{"formula": "wurtzite BeTe", "sg": "P63mc", "case": "neutral Be interstitial, 48-atom cell, Be-rich", "xc": "AM05", "remark": "doubtful: it includes the strain energy of another functional's geometry", "formation energy [eV]": 3.69}
{"formula": "ordered MgTe0.5S0.5", "sg": "No. 115", "case": "neutral fluorine interstitial (F_i), 32 atoms per supercell, pure elements as reference", "xc": "LDA", "remark": "doubtful: it includes the strain energy of another functional's geometry", "formation energy [eV]": -3.72}
{"formula": "fcc elemental ruthenium", "case": "neutral interstitial ruthenium (Ru_i), 27 atoms per supercell, pure elements as reference", "xc": "PBEsol", "formation energy [eV]": 7.92}
{"formula": "L11 PtCu", "sg": "R-3m", "case": "neutral Cu-on-Pt antisite, 32-atom cell, Cu-rich", "xc": "MACE-MPA-0 (machine-learned potential)", "formation energy [eV]": -0.05}
{"formula": "ordered SnS1.25Se0.75", "sg": "No. 156", "case": "neutral tin antisite on the selenium site (Sn_Se) (site 3 of 3), 36 atoms per supercell, pure elements as reference", "xc": "r²SCAN+rVV10", "remark": "doubtful: it includes the strain energy of another functional's geometry", "formation energy [eV]": 1.71}
{"formula": "Laves phase KBi2", "case": "neutral bismuth vacancy (V_Bi), 24-atom host supercell, Bi-rich regime", "xc": "PBEsol", "remark": "doubtful: it includes the strain energy of another functional's geometry", "formation energy [eV]": 1.10}
{"formula": "Li2TaNbO6", "sg": "R3", "case": "neutral Nb-on-Ta antisite, 40-atom cell, from the pure elements", "xc": "AM05", "remark": "doubtful: it includes the strain energy of another functional's geometry", "formation energy [eV]": 0.57}
{"formula": "Ga6P5As", "sg": "P3m1", "case": "neutral Ga-on-P antisite (site 3 of 5), 36-atom cell, from the pure elements", "xc": "PBEsol", "remark": "doubtful", "formation energy [eV]": 2.45}
{"formula": "Cd3SSeTe", "sg": "No. 156", "case": "neutral cadmium vacancy (V_Cd) (next to 3 S and 1 Se), 24 atoms per supercell, pure elements as reference", "xc": "PET-OMAD-S (machine-learned potential)", "formation energy [eV]": 3.08}
{"formula": "Cs2PtI6", "sg": "Fm-3m", "case": "neutral Pt vacancy, 36-atom cell, from the pure elements", "xc": "PBEsol", "remark": "doubtful", "formation energy [eV]": 3.32}
{"formula": "NaSbSSe", "sg": "No. 160", "case": "neutral interstitial antimony (Sb_i), 28 atoms per supercell, pure elements as reference", "xc": "PET-OMat-S (machine-learned potential)", "formation energy [eV]": 2.43}
{"formula": "ZrNbN2", "sg": "P-6m2", "case": "neutral Zr-on-Nb antisite, 36-atom cell, from the pure elements", "xc": "PBE", "formation energy [eV]": -1.15}
{"formula": "BaTiSi3O9", "sg": "P-6c2", "case": "neutral Ti interstitial, 28-atom cell, from the pure elements", "xc": "PET-OMat-S (machine-learned potential)", "formation energy [eV]": 3.43}
{"formula": "monoclinic KO3Cl", "case": "neutral potassium vacancy (V_K), 40 atoms per supercell, pure elements as reference", "xc": "MACE-MPA-0 (machine-learned potential)", "formation energy [eV]": 3.82}
{"formula": "Hf4CN3", "sg": "No. 65", "case": "neutral carbon vacancy (V_C), 32 atoms per supercell, pure elements as reference", "xc": "r2SCAN", "formation energy [eV]": 2.67}
{"formula": "La2TiBiO6", "sg": "No. 146", "case": "neutral lanthanum vacancy (V_La) (site 2 of 2), 30 atoms per supercell, pure elements as reference", "xc": "PET-OMat-S (machine-learned potential)", "formation energy [eV]": 3.90}
{"formula": "C15 YRh2", "case": "neutral rhodium vacancy (V_Rh), 24-atom host supercell, Y-rich regime", "xc": "SevenNet-l3i5 (machine-learned potential)", "formation energy [eV]": 0.75}
{"formula": "dimercury sulfate", "sg": "No. 13", "case": "neutral mercury vacancy (V_Hg), 28 atoms per supercell, pure elements as reference", "xc": "SevenNet-0+D3(BJ) (machine-learned potential)", "formation energy [eV]": 1.71}
{"formula": "fluorite-type strontium dichloride", "case": "neutral hydrogen interstitial (H_i), 24-atom host supercell, Sr-rich regime", "xc": "r2SCAN", "formation energy [eV]": 2.21}
{"formula": "spinel CdIn2O4", "sg": "Fd-3m", "case": "neutral H interstitial, 28-atom cell, from the pure elements", "xc": "RPBE", "remark": "doubtful: it includes the strain energy of another functional's geometry", "formation energy [eV]": 0.78}
{"formula": "WMoS3Te", "sg": "No. 44", "case": "neutral tungsten antisite on the molybdenum site (W_Mo) (site 2 of 2), 24 atoms per supercell, pure elements as reference", "xc": "MACE-MPA-0+D3(BJ) (machine-learned potential)", "formation energy [eV]": 0.17}
{"formula": "RuCuAl4", "sg": "No. 166", "case": "neutral ruthenium vacancy (V_Ru), 24 atoms per supercell, pure elements as reference", "xc": "MS2", "remark": "doubtful: it includes the strain energy of another functional's geometry", "formation energy [eV]": 1.47}
{"formula": "ordered Ge0.1875Si0.8125", "sg": "No. 8", "case": "neutral silicon vacancy (V_Si) (site 12 of 13), 32-atom host supercell, Ge-rich regime", "xc": "LDA", "remark": "doubtful: it includes the strain energy of another functional's geometry", "formation energy [eV]": 3.11}
{"formula": "TaWMoN3", "sg": "No. 156", "case": "neutral tantalum vacancy (V_Ta), 24 atoms per supercell, pure elements as reference", "xc": "PBE", "formation energy [eV]": 0.63}
{"formula": "CdHg2Zn2Te5", "sg": "No. 44", "case": "neutral tellurium vacancy (V_Te) (next to 4 Zn), 30 atoms per supercell, pure elements as reference", "xc": "r2SCAN", "remark": "doubtful: it includes the strain energy of another functional's geometry", "formation energy [eV]": 3.32}
{"formula": "TaSiC2", "sg": "No. 156", "case": "neutral carbon vacancy (V_C) (next to 4 Ta), 32 atoms per supercell, pure elements as reference", "xc": "MACE-MPA-0 (machine-learned potential)", "formation energy [eV]": 0.73}
{"formula": "HfWC", "sg": "No. 156", "case": "neutral oxygen interstitial (O_i), 27 atoms per supercell, pure elements as reference", "xc": "PBEsol", "formation energy [eV]": -2.76}
{"formula": "SnBiSbTe4", "sg": "No. 160", "case": "neutral tin antisite on the bismuth site (Sn_Bi), 28 atoms per supercell, pure elements as reference", "xc": "PET-OMAD-S (machine-learned potential)", "remark": "doubtful: it includes the strain energy of another functional's geometry", "formation energy [eV]": 0.00}
{"formula": "Ti3CN2", "sg": "No. 164", "case": "neutral boron interstitial (B_i), 24 atoms per supercell, pure elements as reference", "xc": "PBE", "remark": "doubtful: it includes the strain energy of another functional's geometry", "formation energy [eV]": 3.27}
{"formula": "CdZnO2", "sg": "P3m1", "case": "neutral Zn interstitial, 36-atom cell, from the pure elements", "xc": "MACE-MPA-0 (machine-learned potential)", "formation energy [eV]": 1.09}
{"formula": "In2AlN3", "sg": "No. 8", "case": "neutral nitrogen vacancy (V_N) (site 3 of 6), 24 atoms per supercell, pure elements as reference", "xc": "r²SCAN+D4", "remark": "doubtful: it includes the strain energy of another functional's geometry", "formation energy [eV]": 3.49}
{"formula": "ordered Si0.5Ge0.125Sn0.375", "sg": "No. 3", "case": "neutral silicon vacancy (V_Si) (site 2 of 3), 32 atoms per supercell, pure elements as reference", "xc": "r²SCAN+SOC", "remark": "doubtful: it includes the strain energy of another functional's geometry", "formation energy [eV]": 1.85}